DFT results

| compound | space group | case | functional | remark | result |
|---|---|---|---|---|---|
| β-Si3N4 | P63/m | P on Si's site, charge +1, no free-carrier scattering, 1e20 defects/cm³, averaged over directions | r2SCAN + T-matrix and Boltzmann transport | this method missed its lab check on dopants that give free carriers; this method makes the pure crystal's conductivity far too high | lattice thermal conductivity at 300 K with defect scattering from the mass difference only 204 W/m·K |
| generalized stacking fault at half of the 1/6[11-2] displacement on (111) in a random fcc Ir0.25Rh0.75 alloy | - | without segregation | DFT (r2SCAN) | rough | fault-normal dilatation 0.06 Å |
| IGZO | R3m | Re_In | DD-RSH-CAM | a further charge may be stable | maximum stable charge state 4 e; lower limit of the stable charge states 0.00 e |
| bare (10-10) face of GaN | - | surface Ga atom (bonded to 3 N, and to N of the adsorbate; level with the adsorbate-free surface's top heavy atom; Ga-N 1.92 to 1.95 Å, Ga-adsorbate N 2.02 Å; one of 2 alike) beside the adsorbed product of the step Hf(NMe2)4 → Hf(NMe2)3* + NMe2*, coverage 1.01 per nm² | HSE06 ΔSCF on r2SCAN+rVV10 geometries | its lab check passed, but had no case like this; its calibration, in a metal, may not carry over; the product may have lower forms | BE(Ga 2p3/2) relative to E_vac of the surface prior to adsorption (single-line experimental calibration) 1122.09 eV |
| reaction Al(iPr-amd)(CH3)* → Al(iPr-amd)* + CH3* on Al/Ni-terminated NiAl(110) | - | iPr-amd: N,N'-diisopropylacetamidinate | harmonic transition-state theory on r2SCAN+rVV10//rev-vdW-DF2 | the same calculation in rev-vdW-DF2 missed its lab check on barriers | log10 k_fwd (s⁻¹) at 200 °C 7.2; log10 k_fwd (s⁻¹) at 300 °C 8.3; log10 k_fwd (s⁻¹) at 400 °C 9.1; log10 of the reverse rate constant in s⁻¹ at 300 °C, per site at unit coverages 9.0 |
| amorphous Al2O3 film surface with an areal OH density of 7.2/nm² | - | reaction Mo(CO)6 → Mo(CO)5* + CO at a full inhibitor layer of hexafluoroacetylacetone (enol) (bound by Hhfac + OH* → C5HO2F6* + H2O; 2.7 per nm²), less one molecule per cell,, 1.11 nm² cell, gas at 10 Pa | transition-state theory on HSE06-D3(BJ)//r2SCAN+rVV10 | not checked against measurements; an unconfirmed saddle; one patch of a glass that a learned potential made; the slab has a lower form; with estimated vibrations | log10 of the net rate per site in s⁻¹ at 150 °C, ignoring competing reactions -21.2; log10 of the net rate per site in s⁻¹ at 250 °C, ignoring competing reactions -17.2; log10 of the net rate per site in s⁻¹ at 350 °C, ignoring competing reactions -14.5 |
| reaction dmbd* → CH3C(CH2)C(CH2)CH2* + H* on Al-terminated RuAl(100) | - | dmbd: 2,3-dimethylbutadiene | harmonic transition-state theory on r2SCAN+rVV10//rev-vdW-DF2 | the same calculation in rev-vdW-DF2 missed its lab check on barriers | log10 k_fwd (s⁻¹) at 200 °C -0.8; log10 k_fwd (s⁻¹) at 300 °C 1.5; log10 k_fwd (s⁻¹) at 400 °C 3.2; log10 of the reverse rate constant in s⁻¹ at 300 °C, per site at unit coverages 5.8; common logarithm of the reaction probability per molecule striking the surface from the gas at 300 °C -0.2 |
| gallium monophosphide | F-43m | intrinsic stacking fault (ISF) on (111), under 2% tensile biaxial strain in the plane, repeated every 44 Å | TASK on r2SCAN geometries | not checked against measurements; a shift away from the gap comes only from the repetition | calculated narrowing of the energy gap Eg 0.131 eV; VBM shift relative to the perfect crystal -0.010 eV; conduction band offset relative to the perfect crystal (positive upward) -0.141 eV |
| polar orthorhombic (Pca21) ZrO2 with Y on 6.25% of the cation sites and Ta on 6.25% of the cation sites | - | (001) film at -2% biaxial strain, one quasi-random Zr28Y2Ta2O64 cell, single domain, axis 1 the long one and 3 along the polarization as counted from fluorite | DFT (LDA) | not checked against measurements | d33,f (clamped film, out-of-plane) -3.08 pm/V |
| aluminium nitride | - | Sr_Al, charge -1, atom: Al with 4 N at 1.82 to 1.92 Å, 3.2 Å from the defect | DFT (r2SCAN) | - | ground-state q_Bader(Al) 2.39 e; defect-induced change in the Bader charge on aluminum -0.01 e |
| bare W(110) slab | - | reaction Mo(NtBu)2(NMe2)2 → Mo(NtBu)(NMe2)2* + NtBu* (Mo(NtBu)2(NMe2)2 = bis(tert-butylimido)bis(dimethylamido)molybdenum) at a full inhibitor layer of acetic acid (bound by AcOH → C2H3O2* + ½ H2; 7.4 per nm²), 1.48 nm² cell, gas at 10 Pa | transition-state theory on r2SCAN+rVV10 | not checked against measurements; a surface atom is drawn up, over an unknown barrier; from a constrained structure, not a true saddle; with estimated vibrations | log10 of the frequency factor for reaction of the adsorbed molecule in s⁻¹ at 250 °C 9.2; log10 k_fwd (k_fwd in s⁻¹, adsorbed reactant) at 250 °C -72.9 |
| methyl-functionalized amorphous SiO2 (model of SiOCH) with 2.8 Si-CH3/nm² and 1.4 OH/nm² | - | reaction OH* + BuSH → SBu* + H2O (BuSH = butanethiol), 1.45 nm² cell | HSE06-D3(BJ)//r2SCAN+rVV10 | not checked against measurements; one patch of a glass that a learned potential made; the slab may have a lower form | adsorbed-product state energy with respect to the isolated reactants -0.13 eV; reaction energy from the separated reactants to the separated products 0.13 eV; by-product desorption energy 0.26 eV |